Calculations on PbCdF4 in P4/mmm with r2SCAN meta-GGA yield a ρ_calc of 7.30 g/cc, an energy above the convex hull of competing phases of 21 meV per atom and an atomisation energy per atom of 3.74 eV per atom.
Calculations on GaCoLuO4 in No. 160 with r2SCAN+U yield a ρ_calc of 7.27 g/cc and an energy above the convex hull of competing phases of 23 meV per atom.
With r2SCAN+U, we obtain for Ruddlesden-Popper Fe2Sr3O7 a ρ_calc of 5.41 g/cc, an energy above the convex hull of competing phases of 0 meV per atom and a density of states at the Fermi level of 0.09 per eV per atom.
With r2SCAN meta-GGA, we obtain for KSrCuWO6 in F-43m a ρ_calc of 6.58 g/cc, an energy above the convex hull of competing phases of 117 meV per atom and an atomisation energy per atom of 5.25 eV per atom.
With r2SCAN meta-GGA, we obtain for Re2O5(OH) in Amm2 a ρ_calc of 7.27 g/cc, an energy above the convex hull of competing phases of 34 meV per atom, an atomisation energy per atom of 5.42 eV per atom and a density of states at the Fermi level of 0.31 per eV per atom.
With r2SCAN meta-GGA, we obtain for Ru3Pr3I in No. 166 a ρ_calc of 7.14 g/cc, an energy above the convex hull of competing phases of 26 meV per atom and a density of states at the Fermi level of 0.56 per eV per atom.
Calculations on MoTi2B6 in No. 191 with r2SCAN meta-GGA yield a ρ_calc of 5.55 g/cc, an energy above the convex hull of competing phases of 32 meV per atom, an atomisation energy per atom of 6.65 eV per atom and a density of states at the Fermi level of 0.30 per eV per atom.
Calculations on LiAlTe2 in R3m with r2SCAN+D3 yield a ρ_calc of 4.15 g/cc and an energy above the convex hull of competing phases of 146 meV per atom.
With r2SCAN meta-GGA, we obtain for NbLaC2 in No. 194 a ρ_calc of 7.02 g/cc, an energy above the convex hull of competing phases of 116 meV per atom, an atomisation energy per atom of 6.76 eV per atom and a density of states at the Fermi level of 0.37 per eV per atom.
Calculations on CoTlCl3 in No. 194 with r2SCAN+rVV10 yield a ρ_calc of 5.22 g/cc, an energy above the convex hull of competing phases of -7 meV per atom and an atomisation energy per atom of 3.40 eV per atom.
Calculations on NaOH in No. 109 with r2SCAN+rVV10 yield a ρ_calc of 2.39 g/cc, an energy above the convex hull of competing phases of 51 meV per atom and an atomisation energy per atom of 3.53 eV per atom. Experiment gives NaOH (Cmcm) a density of 2.03 g/cm³ and a cohesive energy of 999.75 kJ/mol, or 3.4539 eV per atom (enthalpy of atomisation at 298 K).
With r2SCAN+U, we obtain for GaFeAs2O8 in No. 10 a ρ_calc of 5.76 g/cc and an energy above the convex hull of competing phases of 40 meV per atom.